Computed values

Task: estimate the SOGGA result for Cu2B2S2TeSe (C2).
Answer: E$_{mix}$ (ref. CuBSSe and CuBSTe, both I212121) 8.093 meV per atom